Computed values

1. low-density a-InGaZnO$_{4}$ (ρ = 5.53 g/cm³), Ga atom (bonded to 5 O; 3.36 Å from the defect) at interstitial H (charge -1; as H on metal; nearest metals Zn at 1.6 Å, Zn at 2.0 Å, Zn at 2.6 Å, Ga at 3.1 Å and Ga at 3.2 Å): LAK on r2SCAN geometries (remark: such values missed their lab check; a learned potential made the glass; usually not the lowest form at this charge) C_Q(⁷¹Ga) 21.0 MHz
2. amorphous 1:3:2 indium-gallium-zinc oxide, Ga atom (bonded to 4 O; 2.16 Å from the defect) at an O vacancy (charge +2; the missing O was bonded to 1 In and 2 Ga; nearest metals Ga at 2.2 Å, In at 2.6 Å, Ga at 3.0 Å, Zn at 3.4 Å and In at 3.5 Å): r2SCAN meta-GGA (remark: such values missed their lab check; a learned potential made the glass; includes a lasting rearrangement of the glass) C_Q(⁷¹Ga) 13.6 MHz, asymmetry η$_{Q}$ of the quadrupole coupling tensor 0.30
3. Ga$_{2}$O$_{3}$ (amorphous), Ga atom (bonded to 5 O; 3.39 Å from the defect) at an O vacancy holding one H (charge +1; as H on metal; the missing O was bonded to 3 Ga; nearest metals Ga at 1.9 Å, Ga at 2.2 Å, Ga at 2.3 Å, Ga at 3.3 Å and Ga at 3.7 Å): r2SCAN meta-GGA (remark: such values missed their lab check; a learned potential made the glass) C_Q(⁷¹Ga) -22.5 MHz, asymmetry η$_{Q}$ of the quadrupole coupling tensor 0.27
4. amorphous In-Ga oxide (In:Ga = 1:2), Ga atom (bonded to 5 O at 1.86 to 2.08 Å), defect-free, quenched sample 2: r2SCAN with semicore states (remark: such values missed their lab check; a learned potential made the glass) C_Q(⁷¹Ga) -16.3 MHz
5. a-In-Ga-O (cation ratio In:Ga = 1:1), Ga atom (bonded to 5 O; 3.71 Å from the defect) at an O vacancy holding two H (charge 0; as two H on metals; the missing O was bonded to 1 In and 2 Ga; nearest metals Ga at 1.9 Å, Ga at 2.0 Å, In at 2.2 Å, In at 3.2 Å and Ga at 3.2 Å): HSE06 on r2SCAN geometries (remark: such values missed their lab check; a learned potential made the glass) C_Q(⁷¹Ga) 17.0 MHz
6. amorphous 1:4:1 indium-gallium-zinc oxide, Ga atom (bonded to 5 O at 1.83 to 2.02 Å), pristine, quenched model 1: r2SCAN meta-GGA (remark: such values missed their lab check; a learned potential made the glass) C_Q(⁷¹Ga) -18.7 MHz, asymmetry η$_{Q}$ of the quadrupole coupling tensor 0.67
7. amorphous 1:1:2 indium-gallium-zinc oxide, Ga atom (bonded to 4 O; 3.97 Å from the defect) at interstitial H (charge +1; as a hydroxyl; nearest metals Ga at 2.4 Å, Zn at 2.5 Å, Ga at 3.2 Å, In at 3.3 Å and In at 3.6 Å): LAK on r2SCAN geometries (remark: such values missed their lab check; a learned potential made the glass) C_Q(⁷¹Ga) 6.4 MHz
8. a-Ga-Zn-O (cation ratio Ga:Zn = 5:1), Ga atom (bonded to 5 O; 3.84 Å from the defect) at an O vacancy holding two H (charge +2; as one H on metal and a hydroxyl; the missing O was bonded to 2 Ga and 2 Zn; nearest metals Ga at 1.8 Å, Zn at 2.2 Å, Ga at 2.3 Å, Zn at 2.5 Å and Ga at 3.2 Å): LAK on r2SCAN geometries (remark: such values missed their lab check; a learned potential made the glass) C_Q(⁷¹Ga) -24.6 MHz
9. amorphous 3:1:1 indium-gallium-zinc oxide, Ga atom (bonded to 4 O at 1.82 to 1.85 Å), pristine, quenched model 4: r2SCAN with semicore states (remark: such values missed their lab check; a learned potential made the glass) C_Q(⁷¹Ga) 11.7 MHz
10. amorphous 2:1:1 indium-gallium-zinc oxide, Ga atom (bonded to 4 O; 3.66 Å from the defect) at an O vacancy holding one H (charge +1; as H on metal; the missing O was bonded to 1 In, 1 Ga and 1 Zn; nearest metals Zn at 1.7 Å, In at 2.1 Å, Ga at 2.5 Å, Ga at 3.0 Å and Zn at 3.6 Å): HSE06 on r2SCAN geometries (remark: such values missed their lab check; a learned potential made the glass; includes a lasting rearrangement of the glass) C_Q(⁷¹Ga) -19.3 MHz
11. amorphous 2:2:1 indium-gallium-zinc oxide, Ga atom (bonded to 4 O at 1.80 to 1.90 Å), pristine, quenched model 4: r2SCAN with semicore states (remark: such values missed their lab check; a learned potential made the glass) C_Q(⁷¹Ga) 14.1 MHz
12. amorphous In-Ga-Zn oxide (In:Ga:Zn = 4:1:1), Ga atom (bonded to 5 O; 3.76 Å from the defect) at interstitial H (charge -1; as a hydroxyl; nearest metals In at 2.3 Å, Zn at 2.4 Å, In at 2.6 Å, In at 2.7 Å and In at 3.4 Å): LAK on r2SCAN geometries (remark: such values missed their lab check; a learned potential made the glass; it may ionize in a larger cell; metals trap two of the electrons, and in HSE06 such forms are almost never as stable as charge +1; includes a lasting rearrangement of the glass) C_Q(⁷¹Ga) 16.2 MHz